TeSe₂ in #12 by rVV10 (remark: without LO-TO splitting) → highest Γ-point phonon frequency 176 cm⁻¹
Zr2TaSe4Te2 in P3m1 by r²SCAN+D3(BJ) (remark: without LO-TO splitting) → highest Γ-point phonon frequency 270 cm⁻¹
Cu₂InGaTe₂Se₂ in #42 by SevenNet-l3i5 (machine-learned potential) (remark: without LO-TO splitting) → highest Γ-point phonon frequency 220 cm⁻¹
YPd in #63, -1.2% uniaxial strain along [010] by HSE03 (remark: without LO-TO splitting) → highest Γ-point phonon frequency 171 cm⁻¹
Zn2PbO4 in Cmmm by SevenNet-0 (machine-learned potential) (remark: without LO-TO splitting) → highest Γ-point phonon frequency 516 cm⁻¹
Mn₅Si in #65, at 4 GPa by GGA-PBEsol (remark: without LO-TO splitting) → highest Γ-point phonon frequency 401 cm⁻¹
MoCu₄Al₃ in #123, on the lattice of MoRu4Al3 by HSE (remark: without LO-TO splitting) → highest Γ-point phonon frequency 321 cm⁻¹
HgSn₂ZnS₄ in #12 by SevenNet-l3i5 (machine-learned potential) (remark: without LO-TO splitting) → highest Γ-point phonon frequency 363 cm⁻¹
HfRuRhGa in F-43m by HSEsol (remark: without LO-TO splitting) → highest Γ-point phonon frequency 229 cm⁻¹
SrPbF6 in P312 by r²SCAN (remark: without LO-TO splitting) → highest Γ-point phonon frequency 537 cm⁻¹
In₃GaAs₃Sb in #160 by GGA-PBEsol (remark: without LO-TO splitting) → highest Γ-point phonon frequency 244 cm⁻¹
Mg₂CdZnTe₄ in #121 by r²SCAN (remark: without LO-TO splitting) → highest Γ-point phonon frequency 263 cm⁻¹